Computed values

cubic sodium iodide (#225) | r2SCAN+rVV10 | theoretical smallest valence-to-conduction band separation at the same k-point: 4.47 eV; vs observed: band gap 5.8 eV
orthorhombic AgBiSeBr2 (#62) | HSE06+D3 | theoretical smallest valence-to-conduction band separation at the same k-point: 2.04 eV | theoretical E_gap with SO coupling: 1.40 eV | theoretical density: 7.07 g/cm³ | formation energy with respect to competing phases: 8 meV/atom